Calculated properties

CuPd3O6 (P1, No. 1) was studied in r2SCAN+U, where its μ_0M_s equals 0.10 T.

CrNi5 (Amm2) was studied in r2SCAN, where its μ_0M_s equals 0.53 T and its spin polarization of the density of states at the Fermi level equals -68 %.

TiMn (Fd-3m, No. 227) was studied in r2SCAN, where its μ_0M_s equals 0.81 T and its spin polarization of the density of states at the Fermi level equals -2 %.

Within r2SCAN, Ce2NHCl2 (Ibam, No. 72) is found to have a μ_0M_s of 0.20 T.

Gd3U2O10 (Cm) was studied in r2SCAN+U, where its μ_0M_s equals 0.36 T.

Within r2SCAN, K6AgF12 (R-3, No. 148) is found to have a μ_0M_s of 0.032 T.

Within r2SCAN, Fr2YbAgF6 (Fm-3m, No. 225) is found to have a μ_0M_s of 0.059 T.

Within r2SCAN+U, CoV3O8 (P1) is found to have a μ_0M_s of 0.084 T.

CaCu5-type GdCo5 was studied in r2SCAN, where its μ_0M_s equals 0.12 T and its spin polarization of the density of states at the Fermi level equals -73 %. Experimentally, GdCo5 (P6/mmm) has a saturation magnetisation of 0.35 T (298 K).

Within r2SCAN+rVV10, Pu2HCl8 (P-1, No. 2) is found to have a μ_0M_s of 0.38 T.

TiNbO4 (I-4m2, No. 119) was studied in r2SCAN+U, where its μ_0M_s equals 0.13 T and its spin polarization of the density of states at the Fermi level equals 69 %.

RbNa2CrF8 (P-1, No. 2) was studied in r2SCAN+U, where its μ_0M_s equals 0.14 T.

Li4Fe3Sb(PO4)4 (P1, No. 1) was studied in r2SCAN+U, where its μ_0M_s equals 0.11 T.

Within r2SCAN, SrF3 (Cmcm, No. 63) is found to have a μ_0M_s of 0.20 T.

Ba2ZnFe2F14 (Pc, No. 7) was studied in r2SCAN+U, where its μ_0M_s equals 0.36 T.

Fe3Ga2 (C2/m) was studied in r2SCAN, where its μ_0M_s equals 1.38 T and its spin polarization of the density of states at the Fermi level equals -45 %.

Within r2SCAN+rVV10, Pb2InNpBr8 (P2/m, No. 10) is found to have a μ_0M_s of 0.11 T.

Within r2SCAN, NaNpS2 (R-3m) is found to have a μ_0M_s of 0.48 T.

Within r2SCAN, CsKF3 (P21/m) is found to have a μ_0M_s of 0.11 T.

K2MgPaS4 (P2/m, No. 10) was studied in r2SCAN+rVV10, where its μ_0M_s equals 0.058 T.

Within r2SCAN+rVV10, Rb3U2S7 (C2/m) is found to have a μ_0M_s of 0.034 T.

ScPuNSe2 (P4/nmm, No. 129) was studied in r2SCAN, where its μ_0M_s equals 0.44 T and its spin polarization of the density of states at the Fermi level equals 73 %.

Ba2CuIr3O12 (P-1, No. 2) was studied in r2SCAN+U, where its μ_0M_s equals 0.007 T and its spin polarization of the density of states at the Fermi level equals -34 %.

MoO2 (P-42_1m, No. 113) was studied in r2SCAN, where its μ_0M_s equals 0.013 T and its spin polarization of the density of states at the Fermi level equals 13 %.